[r2SCAN] L12 TmPt3: DOS at E_F with SOC = 0.74 per eV per atom
[r2SCAN] Ta6PdAu [Pm-3, no. 200]: DOS at E_F with SOC = 1.38 per eV per atom